| formula | space group | method | remark | formation energy [eV/atom] |
|---|---|---|---|---|
| Ag4Ta3NbO12 | Im-3m | SevenNet-l3i5 (machine-learned potential) | - | -1.9 |
| platinum silver palladium germanide Pt8Ag3PdGe4 | No. 8 | r²SCAN | - | -0.2 |
| Zn2SnGeN4 | No. 31 | AM05 | doubtful: it includes the strain energy of another functional's geometry | -0.2 |
| Zn5In2Te6Se2 | Cm | r²SCAN | - | -0.6 |